First-principles data

[HSE06 at r2SCAN's lattice] zinc blende cadmium telluride (space group F4̄3m), H-H pair (Hᵢ–Hᵢ), 0 charge state, point group D2d: bond length H-H (at the defect, 64-site cell, one k-point) = 0.750 Å
[PBEsol + Landauer transport] (101)-twinned MnP-type NiSi with Si replaced by Ti at the twin boundary, 0.99 solute atoms/nm² (remark: the same calculation in r2SCAN missed its lab check on pure metals' clean boundaries; a lower structure may exist; may not be converged): specific resistance added to the clean boundary's = 0.42 fΩ m², specific resistance = 2.02 fΩ m², mean electron reflection probability = 56.1 %, Landauer conductance per area = 0.2773 ×10¹⁵ S/m²